Calculated properties

1. ordered Rb0.5K0.5N3 (space group I422, no. 97): r2SCAN bulk modulus 23 GPa
2. Mo2Cu3O9 (space group P-1, no. 2), W-on-Mo substitution (site 2 of 2), 1/4 substitution: PBE0 calculated widest gap near the Fermi level 4.001 eV, calculated gap between filled and empty levels 4.001 eV, net spin moment of the cell 5.996 μB, largest spin moment on one atom 0.747 μB
3. Sn2Co3Se2 (space group R-3m, no. 166), I-on-Se substitution, 1/8 substitution: PBEsol+DMFT largest lasting moment of a d shell in the paramagnet 0.434 μB, largest instantaneous moment of a d shell 1.416 μB
4. Rh5NbMg4 (space group P4/mmm, no. 123), (110)-oriented surface, thickness t = 8.8 Å: HSE06 density of states within about 0.2 eV of the Fermi level 0.367 states/eV per atom
5. NbMo5W (space group Pm): PET-MAD-S 1.6 (machine-learned potential) bulk modulus 177 GPa
6. ReMoS3Te (space group Pm, no. 6), two-dimensional crystal, 1L nanosheet: LDA (remark: doubtful: it includes the strain energy of another functional's geometry) formation energy -0.53 eV per atom
7. Sc6As5Se (space group C2/m), neutral Sc interstitial, 36-atom cell, from the pure elements: HSE06 (remark: doubtful: it includes the strain energy of another functional's geometry) formation energy 4.74 eV
8. ZnPdLa (space group P31m, no. 157), Hf-on-La substitution, 1/9 substitution: r2SCAN density of states within about 0.4 eV of the Fermi level 0.652 states/eV per atom
9. Al3GaInP5 (space group Imm2, no. 44): MACE-MPA-0+D3(BJ) (machine-learned potential) volume 21.3 Å³ per atom
10. Al4Ni2HfY (space group Amm2, no. 38), (010)-oriented surface, thickness t = 8.1 Å: HSE06 work function 4.15 eV
11. YLaO2, thin (11-20)-oriented layer, slab thickness of about 13 Å, surface indexed in the ordered cell: HSE06 work function 2.28 eV
12. ordered PbSe0.75Te0.25 (space group P2_1/m, no. 11), (001)-oriented surface, thickness t = 10.1 Å: BLYP electron affinity 3.40 eV
13. RbSbTe2 (space group R3m), (11-20) surface, 4.4 Å film: WC ionization energy 3.95 eV
14. Li2NbOsO6 (space group R-3), Te substituting for Os, 1 in 4: PBEsol (remark: not the ground state) substitution energy -0.02 eV
15. Zr3Ge (space group I-4, no. 82): r2SCAN+rVV10 density of states within about 0.4 eV of the Fermi level 0.915 states/eV per atom
16. ordered Hf4.75Ti0.25N2 (space group P1, no. 1): r2SCAN lattice constant a 7.609 Å, lattice constant b 8.158 Å, lattice constant c 8.200 Å
17. Co3Fe2Pt4Mn (space group P2/m, no. 10): PBEsol density of states within about 0.4 eV of the Fermi level 1.163 states/eV per atom, spin polarisation near the Fermi level -42.53 %, largest spin moment on one atom 3.240 μB, energy of mixing from MnPt4Co5 and MnPt4Fe5 in the P4/m structure 1.007 meV/atom
18. Ba2V3O9 (space group P21), K substituting for Ba (10-fold site), 1 in 4: PBEsol calculated widest gap near the Fermi level 1.514 eV, calculated gap between filled and empty levels 0.025 eV
19. CdAg2SiSe2Te2 (space group C2, no. 5), Cu-on-Cd substitution, 1/4 substitution: r2SCAN lattice constant a 13.72 Å, lattice constant b 5.990 Å, lattice constant c 5.967 Å, mean distance from the doped site to its 4 nearest neighbours 2.558 Å, change in volume per atom -2.252 %
20. elemental sodium (space group Im-3m, no. 229), (111)-oriented surface, thickness t = 19.3 Å: WC (remark: doubtful) density of states within about 0.2 eV of the Fermi level 0.586 states/eV per atom
21. RhInNa2O4 (space group P2/m, no. 10), Ca-on-Na substitution (site 1 of 2), 1/8 substitution: r2SCAN+rVV10 net spin moment of the cell 1 μB, largest spin moment on one atom 0.739 μB
22. Nb5S2 (space group I4/mmm, no. 139), (110)-oriented surface, thickness t = 11.8 Å: SCAN+rVV10 density of states within about 0.2 eV of the Fermi level 0.766 states/eV per atom
23. Zn2OS (space group I-42d, no. 122), (110)-oriented surface, thickness t = 3.5 Å: PBEsol calculated band gap 2.65 eV; vs experiment: ZnO0.5S0.5 (alloy): band gap = 2.6 eV (films by pulsed laser deposition and ALD)
24. TaHf2S2Se4 (space group P3m1, no. 156), neutral Ta-on-Hf antisite (next to 3 S and 3 Se), periodic cell with 36 atoms: HSE06+D3(BJ) density of states within about 0.4 eV of the Fermi level 0.291 states/eV per atom